Simulation summary

r2SCAN on r2SCAN+rVV10 geometries gives 2H-WS2 (P63/mmc) with Sb on 1% of the S sites (3.7×10²⁰ cm⁻³) (bulk layered crystal, periodic array of neutral dopants, at the undoped r2SCAN+rVV10 lattice, no spin-orbit coupling) (remark: not checked against measurements) a Fermi level below the valence band edge (undoped host with as many holes in rigid bands) of 0.268 eV and a density of states at the Fermi level (undoped host with as many holes in rigid bands) of 2.1e+21 per eV per cm³.

LAK on r2SCAN geometries predicts that P-substituted ZnSe (F-43m, Se-site dopant fraction 6.25%, dopant concentration 1.4×10²¹ cm⁻³) (periodic neutral impurities, r2SCAN lattice of the undoped host, spin-orbit coupling neglected) (remark: not checked against measurements) has a Fermi level below the valence band edge of 0.175 eV and a Fermi level below the conduction band edge of 2.446 eV.

TASK on r2SCAN geometries predicts that BAs (F-43m) with Zn on 1.56% of the B sites (5.7×10²⁰ cm⁻³) (periodic array of neutral dopants, at the undoped r2SCAN lattice, no spin-orbit coupling) (remark: not checked against measurements) has a Fermi level below the valence band edge of 0.264 eV and a Fermi level below the conduction band edge of 1.717 eV.

LAK on r2SCAN geometries predicts that Mg-substituted AlAs (F-43m, Al-site dopant fraction 6.25%, dopant concentration 1.4×10²¹ cm⁻³) (periodic neutral impurities, r2SCAN lattice of the undoped host, spin-orbit coupling neglected) (remark: not checked against measurements) has a Fermi level below the valence band edge (undoped host with as many holes in jellium) of 0.230 eV.

HSE06 on r2SCAN geometries predicts that P-4m2 GaAlAs<sub>2</sub> with 6.8×10²⁰ Be atoms/cm³ occupying 6.25% of the Al positions (ordered alloy, periodically repeated neutral dopants, lattice constants fixed at the undoped r2SCAN values, no SOC) (remark: not checked against measurements) has a Fermi level below the valence band edge (undoped host with as many holes in jellium) of 0.200 eV.

r2SCAN meta-GGA predicts that InSb (F-43m) with Si on 3.12% of the Sb sites (4.5×10²⁰ cm⁻³) (periodic array of neutral dopants, at the undoped r2SCAN+rVV10 lattice, no spin-orbit coupling) (remark: not checked against measurements) has a Fermi level below the valence band edge (undoped host with as many holes in rigid bands) of 0.200 eV and a density of states at the Fermi level (undoped host with as many holes in rigid bands) of 3.6e+21 per eV per cm³.

r2SCAN meta-GGA gives V-substituted SiGe (F-43m, 3.12% V occupancy on the Ge site, 7.3×10²⁰ cm⁻³) (ordered alloy, periodically repeated neutral dopants, lattice constants fixed at the undoped r2SCAN values, no SOC) (remark: not checked against measurements) a Fermi level below the valence band edge (undoped host with as many holes in rigid bands) of 0.296 eV and a density of states at the Fermi level (undoped host with as many holes in rigid bands) of 4e+21 per eV per cm³.

LAK on r2SCAN geometries gives Sn-substituted GaSb (F-43m, 3.12% Sn occupancy on the Sb site, 5.5×10²⁰ cm⁻³) (ordered neutral dopants, r2SCAN+rVV10 lattice parameters of the pristine host, spin-orbit coupling neglected) (remark: not checked against measurements) a Fermi level below the valence band edge (undoped host with as many holes in jellium) of 0.254 eV.

HSE06 on r2SCAN geometries predicts that CdTe (F-43m) with Sb on 3.12% of the Te sites (4.5×10²⁰ cm⁻³) (periodic array of neutral dopants, at the undoped r2SCAN+rVV10 lattice, no spin-orbit coupling) (remark: not checked against measurements) has a Fermi level below the valence band edge (undoped host with as many holes in rigid bands) of 0.131 eV and a density of states at the Fermi level (undoped host with as many holes in rigid bands) of 5.2e+21 per eV per cm³.

HSE06 on r2SCAN geometries predicts that GaAs (F-43m) with Sn on 3.12% of the As sites (6.9×10²⁰ cm⁻³) (periodic array of neutral dopants, at the undoped r2SCAN lattice, no spin-orbit coupling) (remark: not checked against measurements) has a Fermi level below the valence band edge (undoped host with as many holes in rigid bands) of 0.228 eV and a density of states at the Fermi level (undoped host with as many holes in rigid bands) of 4.7e+21 per eV per cm³.

LAK on r2SCAN geometries gives InP (F-43m) with Ca on 1.56% of the In sites (3.1×10²⁰ cm⁻³) (periodic array of neutral dopants, at the undoped r2SCAN+rVV10 lattice, no spin-orbit coupling) (remark: not checked against measurements) a Fermi level below the valence band edge of 0.091 eV and a Fermi level below the conduction band edge of 1.706 eV.

r2SCAN meta-GGA gives Be-substituted SiGe (F-43m, 1.56% Be occupancy on the Ge site, 3.7×10²⁰ cm⁻³) (ordered alloy, periodically repeated neutral dopants, lattice constants fixed at the undoped r2SCAN values, no SOC) (remark: not checked against measurements) a Fermi level below the valence band edge (undoped host with as many holes in rigid bands) of 0.296 eV and a density of states at the Fermi level (undoped host with as many holes in rigid bands) of 4e+21 per eV per cm³.